At the TM level, orthorhombic Ru₂BiSb (Pmc2₁) (1/1 superlattice) (remark: doubtful: it includes the strain energy of another functional's geometry) shows a formation energy of 0.1 eV per atom.